Calculated properties

Compound; Symmetry; Case; Functional; Result
(0001)-oriented In13Cd2Ag3Ni6 surface; P3m1; slab: large; the study of adsorption in BEEF-vdW (on RPBE's structures); "Bayesian error estimate σ for the adsorption energy of carbon (BEEF-vdW) 0.30 eV; BEEF-vdW ensemble spread in ΔE_ads(CH3) 0.12 eV; σ_BEEF-vdW(ΔE_ads(C) − ΔE_ads(CH3)) 0.24 eV"
(0001)-oriented Pt3Pa surface; P63/mmc; slab: large; the study of adsorption in BEEF-vdW (on RPBE's structures); "Bayesian error estimate σ for the adsorption energy of carbon (BEEF-vdW) 0.49 eV; Bayesian error estimate σ for the adsorption energy of oxygen (BEEF-vdW) 0.21 eV; BEEF-vdW ensemble standard deviation of E_ads(C) − E_ads(O) 0.54 eV"
(0001)-oriented Rh4Ni8GeSb8Te7 surface; P3m1; slab: large; the study of adsorption in BEEF-vdW (on RPBE's structures); "Bayesian error estimate σ for the adsorption energy of carbon (BEEF-vdW) 0.25 eV; BEEF-vdW ensemble spread in ΔE_ads(CH3) 0.12 eV; σ_BEEF-vdW(ΔE_ads(C) − ΔE_ads(CH3)) 0.22 eV"
(001)-oriented PdNi2Ta surface; P21/m; slab: large; the study of adsorption in BEEF-vdW (on RPBE's structures); "Bayesian error estimate σ for the adsorption energy of carbon (BEEF-vdW) 0.24 eV; Bayesian error estimate σ for the adsorption energy of oxygen (BEEF-vdW) 0.15 eV; BEEF-vdW ensemble standard deviation of E_ads(C) − E_ads(O) 0.33 eV"